Calculated properties

RPBE on r²SCAN geometries gives substitutional Bi on the Ta site in amorphous TaC (mean over sites) (remark: not checked against measurements; a learned potential made the glass; some hops don't start from their lowest state; only 2 sites gave a value; sites were chosen for an easy hop of the host's atom) an activation barrier for a jump into an adjacent vacant Ta site of 0.76 eV.
RPBE on r²SCAN geometries gives substitutional Be on the Ta site in amorphous Ta50Si20N30 (mean over sites) (remark: not checked against measurements; a learned potential made the glass; some hops end in hardly any well; sites were chosen for an easy hop of the host's atom) an activation barrier for a jump into an adjacent vacant Ta site of 0.65 eV.
PBEsol on r²SCAN geometries gives substitutional Sn on the Ta site in amorphous TaB2 (mean over sites) (remark: not checked against measurements; a learned potential made the glass; some hops end in hardly any well; only 2 sites gave a value; sites were chosen for an easy hop of the host's atom) an activation barrier for a jump into an adjacent vacant Ta site of 0.85 eV and a vacancy-hop activation energy relative to Ta self-diffusion (migration barrier difference minus binding energy) of -2.27 eV.
r²SCAN predicts that substitutional P on the Ta site in amorphous TaC (mean over sites) (remark: not checked against measurements; a learned potential made the glass; some hops don't start from their lowest state; sites were chosen for an easy hop of the host's atom) has an activation barrier for a jump into an adjacent vacant Ta site of 0.61 eV.
RPBE on r²SCAN geometries predicts that substitutional Mg on the Ta site in amorphous Ta39Al14N47 (mean over sites) (remark: not checked against measurements; a learned potential made the glass; other atoms move most in some hops; sites were chosen for an easy hop of the host's atom) has an activation barrier for a jump into an adjacent vacant Ta site of 0.43 eV and a vacancy-hop activation energy relative to Ta self-diffusion (migration barrier difference minus binding energy) of -1.04 eV.